Computed values

B₃AsPSb (Cm, No. 8) was studied in optB86b-vdW (remark: doubtful: it includes the strain energy of another functional's geometry), where its ΔE_mix vs. Imm2 B₃As₂Sb and Imm2 B₃P₂Sb equals 3.402 meV atom⁻¹.